First-principles data

- MoOCl4(a) → MoOCl3(a) + Cl(a) on the Mo(110) surface with a preadsorbed oxygen density of 5.3 atoms/nm², lateral cell area: 1.12 nm²: RPBE//rev-vdW-DF2 (remark: the layer rearranges into a higher form than its reference, and a lower one may exist; the clean surface's value is doubtful; the top lies below the separated reactants or products) transition-state energy relative to that on the clean surface, both referenced to the gas phase 1.33 eV